Computed values

## rhombohedral MgIn₂HfO₆ (space group R-3), -1.5% uniaxial strain along [1-100]
DFT (PBEsol) results
effective mass of electrons: 0.33 m_0

## monoclinic SrPb₂SnTe₃S (space group Pm)
DFT (PBEsol) results
remark: doubtful
effective mass of electrons: 0.29 m_0

## triclinic Cu₄In₂Al₂S₆TeSe (space group P1), at 1 GPa
r2SCAN meta-GGA results
effective mass of electrons: 0.18 m_0

## Cs6OSe2 (space group P-3m1)
DFT (PBEsol) results
effective mass of electrons: 0.30 m_0

## monoclinic CdC₂N₂S₂ (space group C2/c)
HSE06 hybrid DFT results
remark: doubtful
effective mass of electrons: 1.40 m_0

## monoclinic BaAs₂O₆ (space group C2/c), +1.5% uniaxial strain along [001]
r2SCAN meta-GGA results
effective mass of electrons: 0.51 m_0

## trigonal PbHgZnSe₃ (space group P3m1)
TASK results
effective mass of electrons: 0.21 m_0

## orthorhombic SrCaSn₂O₆ (space group Pmn2₁)
r2SCAN meta-GGA results
effective mass of electrons: 0.39 m_0